{"formula": "monoclinic ScLaSe₃", "sg": "#11", "xc": "HSE06 hybrid DFT", "mean Sc–neighbor distance (6 nearest neighbors) [Å]": 2.726}
{"formula": "monoclinic Y₃Sc₃P₂As₃Sb", "sg": "#8", "xc": "r2SCAN meta-GGA", "mean Sc–neighbor distance (6 nearest neighbors) [Å]": 2.813, "mean Y–neighbor distance (6 nearest neighbors) [Å]": 2.871}